Q: What does HSE06 give for Rb₂CaMgSb₂ (P4̄m2, No. 115) (remark: doubtful)?
A: The reciprocal of the direction-averaged inverse hole effective mass is 0.800 m_0.

Q: What does PBEsol give for Li₂LaLuTe₄ (P2/m, No. 10)?
A: The reciprocal of the direction-averaged inverse hole effective mass is 0.522 m_0, the Voigt–Reuss–Hill shear modulus is 19.78 GPa, the aggregate Young's modulus Y (VRH) is 49.93 GPa, the νH is 0.262 and the vL (polycrystal) is 3.168 km s⁻¹.

Task: estimate the SG4 result for LuSi₂TaO₈ (I4̄m2, No. 119).
Answer: reciprocal of the direction-averaged inverse hole effective mass 5.709 m_0

Task: estimate the PBEsol result for SrCaAsCl (R3m).
Answer: reciprocal of the direction-averaged inverse hole effective mass 0.566 m_0, Voigt–Reuss–Hill shear modulus 17.38 GPa, aggregate Young's modulus Y (VRH) 44.26 GPa, elastic stiffness coefficient c11 65.42 GPa and elastic stiffness coefficient c12 24.20 GPa